Calculated properties

Mg5Y (space group R32), (10-10) surface, 4.8 Å film
functional: r2SCAN meta-GGA
work function: 3.64 eV